crystal & space group & method & volume [Å³/atom] \\
\hline
RbKPdBr4 & Pmmm & vdW-DF2 & 37.3 \\